Calculated properties

PET-MAD-S 1.6 (machine-learned potential) gives Ba2SrSc2S6 (I4mm, no. 107) (remark: doubtful: the cell and its end members may not have kept one structure) an excess enthalpy over a mechanical mixture of Fmmm Ba3Sc2S6 and Fmmm Sr3Sc2S6 of 13.11 meV atom⁻¹.